Computed values

K2Ca2I5Br [P1]; DFT-LDA (remark: doubtful: it includes the strain energy of another functional's geometry); mixing energy relative to KCaBr3 and KCaI3 in the R-3 structure 3.111 meV atom⁻¹